We ran PET-MAD-S 1.6 (machine-learned potential) on CsRbSCl6 (P4_2/mmc) and found that its volume is 29 Å³/atom. We ran r²SCAN on Pt2GeSi (Pmc2_1) and found that its volume is 16 Å³/atom. We ran PBE+D3(BJ) on ZnSnO2 (P4mm) and found that its volume is 17 Å³/atom. We ran PBEsol on InNbO2Te2 (P2_1) (uniaxially strained by +1% along [001]) and found that its volume is 21 Å³/atom.